DFT results

Formula	Case	Method	Remark	Result
Cu at the Σ9 (221)[1-10] symmetric tilt grain boundary in fcc Rh	one solute atom per 0.87 nm²	PBEsol	the same calculation in r2SCAN missed its lab check	E_seg,min (from a bulk Rh substitutional site, negative if bound) -0.13 eV
Cl at the Rh/TaN coincidence phase boundary, (111) plane of Rh against the Ta-terminated (0001) plane of WC-type TaN	substituting for Rh 3.3 Å from the interface plane, one solute atom per 1.00 nm², matched at 16:13 surface cells, rotated by 13.9°, TaN strained by 1.5% and 1.5%	r2SCAN	not checked against measurements; an idealized interface, with no sites tried inside the TaN	dopant or impurity segregation energy, bulk Rh substitutional site as zero (negative if trapped) -0.60 eV